Computed values

- pristine W(110), tetrakis(dimethylamido)hafnium adsorbed on a full inhibitor layer of bis(dimethylamino)dimethylsilane (bound by SiMe2(NMe2)2 → SiC4H12N* + C2H6N*; 1.3 per nm²), less one molecule per cell,, 1.48 nm² cell: transition-state theory on r2SCAN+rVV10 (remark: not checked against measurements; with estimated vibrations) Arrhenius activation energy of molecular desorption (250 °C) 2.51 eV, log10 of the prefactor of molecular desorption in s⁻¹ (250 °C) 23.7, log10 of the rate constant of molecular desorption in s⁻¹ (150 °C) -6.3, log10 of the rate constant of molecular desorption in s⁻¹ (250 °C) -0.5, log10 of the rate constant of molecular desorption in s⁻¹ (350 °C) 3.3
- a-SiO2 with a surface OH coverage of 4.1 per nm², acetone adsorbed, 1.45 nm² cell: transition-state theory on ωB97M-V//r2SCAN+rVV10 (remark: not checked against measurements; one patch of a glass that a learned potential made; the slab has a lower form) Arrhenius activation energy of molecular desorption (250 °C) 1.04 eV, log10 of the rate constant of molecular desorption in s⁻¹ (150 °C) 5.1, log10 of the rate constant of molecular desorption in s⁻¹ (250 °C) 7.5, log10 of the rate constant of molecular desorption in s⁻¹ (350 °C) 9.1, log10 of the rate constant of molecular desorption in s⁻¹ (450 °C) 10.3
- a-TiO2 with a surface OH coverage of 4.1 per nm², tetrakis(dimethylamido)hafnium adsorbed on a full inhibitor layer of acetylacetone (enol) (bound by Hacac + OH* → C5H7O2* + H2O; 2.0 per nm²), less one molecule per cell,, 1.46 nm² cell: transition-state theory on rev-vdW-DF2//r2SCAN+rVV10 (remark: not checked against measurements; one patch of a glass that a learned potential made; with estimated vibrations) Arrhenius activation energy of molecular desorption (250 °C) 1.41 eV, log10 of the rate constant of molecular desorption in s⁻¹ (150 °C) 7.1, log10 of the rate constant of molecular desorption in s⁻¹ (250 °C) 10.4, log10 of the rate constant of molecular desorption in s⁻¹ (350 °C) 12.5
- amorphous Si3N4 with 4.3 NH2 and 4.3 NH per nm², HfI4 adsorbed on a full inhibitor layer of acetic acid (bound by AcOH + NH2* → C2H3O2* + NH3; 4.3 per nm²), 1.16 nm² cell: transition-state theory on r2SCAN+rVV10 (remark: not checked against measurements; one patch of a glass that a learned potential made; the slab has a lower form; with estimated vibrations) Arrhenius activation energy of molecular desorption (250 °C) 1.44 eV, log10 of the prefactor of molecular desorption in s⁻¹ (250 °C) 19.2, log10 of the rate constant of molecular desorption in s⁻¹ (150 °C) 2.1, log10 of the rate constant of molecular desorption in s⁻¹ (250 °C) 5.4, log10 of the rate constant of molecular desorption in s⁻¹ (350 °C) 7.6
- amorphous Al2O3 with 7.2 OH per nm², butanoic acid adsorbed, 1.11 nm² cell: transition-state theory on r2SCAN+rVV10 (remark: not checked against measurements; one patch of a glass that a learned potential made; the slab has a lower form) Arrhenius activation energy of molecular desorption (250 °C) 1.50 eV, log10 of the prefactor of molecular desorption in s⁻¹ (250 °C) 18.8, log10 of the rate constant of molecular desorption in s⁻¹ (150 °C) 1.0, log10 of the rate constant of molecular desorption in s⁻¹ (250 °C) 4.4, log10 of the rate constant of molecular desorption in s⁻¹ (350 °C) 6.7, log10 of the rate constant of molecular desorption in s⁻¹ (450 °C) 8.3
- Cu2O(100) surface bearing 5.6 bridging OH groups per nm², representing the native oxide of copper, (benzene)(1,3-cyclohexadiene)ruthenium adsorbed, 1.43 nm² cell: transition-state theory on HSE06-D3(BJ)//r2SCAN+rVV10 (remark: not checked against measurements) Arrhenius activation energy of molecular desorption (250 °C) 0.97 eV, log10 of the rate constant of molecular desorption in s⁻¹ (150 °C) 6.0, log10 of the rate constant of molecular desorption in s⁻¹ (250 °C) 8.2, log10 of the rate constant of molecular desorption in s⁻¹ (350 °C) 9.7, log10 of the rate constant of molecular desorption in s⁻¹ (450 °C) 10.8
- pristine Cu(111), bis(ethylcyclopentadienyl)ruthenium adsorbed on a full inhibitor layer of hexafluoroacetylacetone (enol) (bound by Hhfac → C5HO2F6* + ½ H2; 2.7 per nm²), 1.48 nm² cell: transition-state theory on optB88-vdW//r2SCAN+rVV10 (remark: not checked against measurements; the inhibitors move aside, over an unknown barrier; with estimated vibrations) Arrhenius activation energy of molecular desorption (250 °C) 0.67 eV, log10 of the rate constant of molecular desorption in s⁻¹ (150 °C) 10.3, log10 of the rate constant of molecular desorption in s⁻¹ (250 °C) 11.8, log10 of the rate constant of molecular desorption in s⁻¹ (350 °C) 12.8
- bare TiN(100), bis(ethylcyclopentadienyl)ruthenium adsorbed on a full inhibitor layer of methanethiol (bound by MeSH → CH3S* + ½ H2; 6.2 per nm²), 1.78 nm² cell: transition-state theory on r2SCAN+rVV10 (remark: not checked against measurements; with estimated vibrations) Arrhenius activation energy of molecular desorption (250 °C) 0.65 eV, log10 of the prefactor of molecular desorption in s⁻¹ (250 °C) 18.2, log10 of the rate constant of molecular desorption in s⁻¹ (150 °C) 10.4, log10 of the rate constant of molecular desorption in s⁻¹ (250 °C) 11.9, log10 of the rate constant of molecular desorption in s⁻¹ (350 °C) 12.9
- a-HfO2 with a surface OH coverage of 6.7 per nm², (tert-butyl)phosphine adsorbed, 1.19 nm² cell: transition-state theory on optB88-vdW//r2SCAN+rVV10 (remark: not checked against measurements; one patch of a glass that a learned potential made) Arrhenius activation energy of molecular desorption (250 °C) 0.97 eV, log10 of the rate constant of molecular desorption in s⁻¹ (150 °C) 5.4, log10 of the rate constant of molecular desorption in s⁻¹ (250 °C) 7.7, log10 of the rate constant of molecular desorption in s⁻¹ (350 °C) 9.1, log10 of the rate constant of molecular desorption in s⁻¹ (450 °C) 10.2
- pristine Ru(0001), tricarbonyl(trimethylenemethane)ruthenium adsorbed on a full inhibitor layer of pentanenitrile (bound by BuCN → C5H8N* + ½ H2; 2.5 per nm²), 1.57 nm² cell: transition-state theory on optB88-vdW//r2SCAN+rVV10 (remark: not checked against measurements; with estimated vibrations) Arrhenius activation energy of molecular desorption (250 °C) 0.74 eV, log10 of the rate constant of molecular desorption in s⁻¹ (150 °C) 8.8, log10 of the rate constant of molecular desorption in s⁻¹ (250 °C) 10.5, log10 of the rate constant of molecular desorption in s⁻¹ (350 °C) 11.6
- pristine Mo(110), diethyl sulfide adsorbed, 1.12 nm² cell: transition-state theory on r2SCAN+rVV10 Arrhenius activation energy of molecular desorption (250 °C) 2.26 eV, log10 of the prefactor of molecular desorption in s⁻¹ (250 °C) 17.2, log10 of the rate constant of molecular desorption in s⁻¹ (150 °C) -9.8, log10 of the rate constant of molecular desorption in s⁻¹ (250 °C) -4.6, log10 of the rate constant of molecular desorption in s⁻¹ (350 °C) -1.1, log10 of the rate constant of molecular desorption in s⁻¹ (450 °C) 1.4
- a-Ta2O5 with a surface OH coverage of 4.7 per nm², MoCl5 adsorbed on a full inhibitor layer of ethanol (bound by EtOH + OH* → C2H5O* + H2O; 4.7 per nm²), less one molecule per cell,, 1.27 nm² cell: transition-state theory on HSE06-D3(BJ)//r2SCAN+rVV10 (remark: not checked against measurements; it binds more strongly between the inhibitors; one patch of a glass that a learned potential made; rates may be too high at low temperature; the slab has a lower form; with estimated vibrations) Arrhenius activation energy of molecular desorption (400 °C) 1.12 eV, log10 of the rate constant of molecular desorption in s⁻¹ (250 °C) 6.1, log10 of the rate constant of molecular desorption in s⁻¹ (400 °C) 8.5, log10 of the rate constant of molecular desorption in s⁻¹ (550 °C) 10.0
- amorphous Si2N2O with 1.7 NH2, 3.4 OH and 3.4 NH per nm², BCl3 adsorbed, 1.18 nm² cell: transition-state theory on r2SCAN+rVV10 (remark: not checked against measurements; includes a surface proton's move; one patch of a glass that a learned potential made; the slab has a lower form) Arrhenius activation energy of molecular desorption (250 °C) 1.47 eV, log10 of the prefactor of molecular desorption in s⁻¹ (250 °C) 17.9, log10 of the rate constant of molecular desorption in s⁻¹ (150 °C) 0.4, log10 of the rate constant of molecular desorption in s⁻¹ (250 °C) 3.7, log10 of the rate constant of molecular desorption in s⁻¹ (350 °C) 6.0, log10 of the rate constant of molecular desorption in s⁻¹ (450 °C) 7.6
- W native oxide, modeled as a-WO3 with 4.1 OH/nm², bis(dimethylamino)dimethylsilane adsorbed, 1.46 nm² cell: transition-state theory on ωB97M-V//r2SCAN+rVV10 (remark: not checked against measurements; one patch of a glass that a learned potential made) Arrhenius activation energy of molecular desorption (250 °C) 1.11 eV, log10 of the rate constant of molecular desorption in s⁻¹ (150 °C) 7.9, log10 of the rate constant of molecular desorption in s⁻¹ (250 °C) 10.5, log10 of the rate constant of molecular desorption in s⁻¹ (350 °C) 12.2
- pristine Co(0001), HfCl4 adsorbed on a full inhibitor layer of 3-hexyne (bound by hexyne → C6H9* + ½ H2; 3.4 per nm²), less one molecule per cell,, 1.47 nm² cell: transition-state theory on optB88-vdW//r2SCAN+rVV10 (remark: not checked against measurements; with estimated vibrations) Arrhenius activation energy of molecular desorption (250 °C) 0.66 eV, log10 of the rate constant of molecular desorption in s⁻¹ (150 °C) 8.6, log10 of the rate constant of molecular desorption in s⁻¹ (250 °C) 10.1, log10 of the rate constant of molecular desorption in s⁻¹ (350 °C) 11.1